## Ru4Al3Si (Pmmm)
SCAN+rVV10 results
mean atomic volume: 12.7 Å3/atom

## BaHgO2 (P63/mmc, no. 194)
r²SCAN results
calculated density: 6.442 g/cm^3
mean nearest-neighbour (NN) spacing: 2.148 angstrom
cell parameter a: 4.125 angstrom
c-axis length: 12.94 angstrom
average nearest-neighbor distance at the 6-coordinate Ba site: 2.700 angstrom

## LiRbTe (F-43m, no. 216)
HSE results
calculated lowest direct band-gap energy E_dir: 2.874 eV

## rock-salt indium monophosphide (Fm-3m, no. 225), +1% biaxial strain parallel to (110)
GGA-PBEsol results
calculated electronic band gap: 0.00 eV
observed: unstrained InP (phase not stated): band gap 1.4 eV (at 0 or 4 K)

## LiScSn2O6 (R3, no. 146), in the unit cell of LiAlSn2O6
GGA-PBEsol results
lowest ω_opt(Γ) (< 0 if imaginary): 181.5 1/cm
average ε∞: 4.373
static refractive index n(0) averaged over directions: 2.091
double refraction (ne − no): -0.039

## ordered CdBe2S1.5Se1.5 (P3m1, no. 156)
HISS+SOC results
calculated lowest direct band-gap energy E_dir: 3.609 eV
orientationally averaged effective hole mass (harmonic average): 0.543 m0

## Ba3Ti2S7 (I4/mmm, no. 139)
r²SCAN results
mean atomic volume: 24.3 Å3/atom

## ordered Mg0.25Zn0.75S0.5Te0.5 (R3m, no. 160)
DFT-LDA results
lowest ω_opt(Γ) (< 0 if imaginary): 19.01 1/cm

## Au2PdSn (R3m, no. 160), in the unit cell of Au2CuSn
DFT-LDA results
electronic density of states near the Fermi level (within about 0.2 eV): 0.401 states/eV per atom
average Fermi velocity: 8.181 10⁵ m/s

## S (elemental sulfur) (C2221, no. 20), +1.5% biaxial strain parallel to (001)
rev-vdW-DF2 results
strain energy Es: 0.265 meV atom⁻¹
average of the two in-plane principal stresses (tension taken as positive): 0.357 GPa

## Sc2ZnO4 (R3m, no. 160)
GGA-PBEsol results
formation enthalpy: -2.91 eV/atom

## Nb6IrPt (Pm-3, no. 200)
r²SCAN results
formation enthalpy: -0.48 eV/atom

## BaAu3Ga2 (P6/mmm, no. 191)
AM05 results
mean atomic volume: 21.1 Å3/atom

## PbCO2Cl (C2/m, no. 12), -1% biaxial strain parallel to (010)
GGA-PBEsol results
mean atomic volume: 15.9 Å3/atom

## ordered Cs1.5Rb0.5PdTe2 (C2, no. 5)
GGA-PBEsol results
remark: doubtful
CBM effective mass: 0.56 m0

## Nb6Mo4CoRu (I4/mmm)
r²SCAN results
calculated electronic band gap: 0.00 eV

## Na2CaPbCl6 (R3, no. 146)
GGA-PBEsol results
c44: 11.68 GPa
ν_VRH: 0.338
longitudinal sound speed in the polycrystalline material: 3.442 km/s
polycrystalline transverse sound velocity: 1.702 km/s
Debye temperature (elastic): 189.5 K

## 15R-carborundum, [11-20] axis strained by +1.6%, remaining dimensions unchanged
non-SCC DFTB (tight binding) results
strain energy Es: 3.642 meV atom⁻¹
uniaxial stress (tension positive): 6.671 GPa

## Ba2LaTaO6 (C2/m, no. 12)
HSE results
calculated electronic band gap: 5.12 eV

## VAu5 (P2/m, no. 10), -0.75% biaxial strain parallel to (001)
r²SCAN results
longest center-to-vertex distance in the V coordination polyhedron: 2.896 angstrom
relative change in the (001) interplanar spacing: 1.122 %

## stannite Cu2ZnGeSe4 (I-42m)
SG4 results
lowest ω_opt(Γ) (< 0 if imaginary): 56.15 1/cm

## CdZr2N (R-3m, no. 166), in the unit cell of MgZr2N
GGA-PBEsol results
room-temperature resistivity: 38.1 μΩ cm

## ordered Ag2ZnSiSe1.5S2.5 (P1, no. 1), [100] axis strained by +4.5%, remaining dimensions unchanged
r2SCAN0 results
calculated lowest direct band-gap energy E_dir: 3.386 eV

## ordered YOCl0.5I0.5 (P4mm, no. 99)
GGA-PBEsol results
c33: 15.08 GPa
c44: 13.48 GPa
ν_VRH: 0.195
longitudinal sound speed in the polycrystalline material: 3.543 km/s
polycrystalline transverse sound velocity: 2.181 km/s
Debye temperature (elastic): 262.0 K